Computed values

r2SCAN+rVV10 run on MoOCl4 adsorbed at the bare (110) facet of RuO2, non-dissociative adsorption, θ = 0.85 nm⁻² (remark: the slab's magnetism is unchecked; the slab's magnetism is probably much exaggerated; at best metastable, as a reacted form is lower in r2SCAN+rVV10) finished: adsorbate net charge from Bader analysis = -0.52 e, ΔWF on adsorption = 0.60 eV, absolute net spin population of the adsorbate from Hirshfeld analysis = 0.83 Bohr magnetons
r2SCAN+rVV10 run on SiMe3Cl adsorbed on Si(100)-(2×1), with one NH2 and one H on each dimer, and every NH2 on the same side of the row, non-dissociative adsorption, θ = 0.85 nm⁻² finished: adsorbate net charge from Bader analysis = 0.00 e, ΔE_vac on adsorption = -0.48 eV
r2SCAN+rVV10 run on SiH4 on unpassivated, bare Au(111), non-dissociative adsorption, θ = 0.86 nm⁻² (remark: the real surface's reconstruction is left out) finished: adsorbate net charge from Bader analysis = 0.03 e, ΔWF on adsorption = -0.25 eV
rev-vdW-DF2 run on cyclo[CH(SiCl2)CHCHCHCH] adsorbed on Si-terminated Mo3Si(110) finished: q_ads (Bader) = -1.61 e, adsorption-induced work function shift Δφ for a surface area of 1.35 nm² per adsorbate = 0.21 eV, highest harmonic vibrational frequency of the adsorbate = 3016 1/cm
r2SCAN+rVV10 run on bare m-HfO2(-111) with adsorbed HfCl4, non-dissociative adsorption, θ = 0.76 nm⁻² (remark: partly dissociated, with a bond stretched by over 18%) finished: adsorbate net charge from Bader analysis = -0.20 e, ΔE_vac on adsorption = 0.83 eV
rev-vdW-DF2 run on CCH2CH2CCCH2CHC on O-precovered Ir(211) (3.7 O/nm²), 1.09 nm² of surface per periodic cell (remark: the layer rearranges into a higher form than its reference, and a lower one may exist) finished: q_ads (Bader) = -0.54 e, adsorption-induced work function shift Δφ = -1.26 eV, highest harmonic vibrational frequency of the adsorbate = 3009 1/cm
rev-vdW-DF2 run on cyclo[CH(SiI2)CHCHCHCH]* on Si/Ti-terminated Ti5Si3(0001) (remark: the surface itself rearranges; the program warned about an electronic state) finished: q_ads (Bader) = -1.09 e, adsorption-induced work function shift Δφ for a surface area of 1.44 nm² per adsorbate = -0.38 eV, highest harmonic vibrational frequency of the adsorbate = 3155 1/cm
rev-vdW-DF2 run on AlH3(N(CH3)3) adsorbed on Al/Ni-terminated NiAl(110) precovered with 3.2 CH2CHCH2 per nm², 0.94 nm² of surface per periodic cell finished: q_ads (Bader) = 0.20 e, adsorption-induced work function shift Δφ = -1.52 eV, highest harmonic vibrational frequency of the adsorbate = 3041 1/cm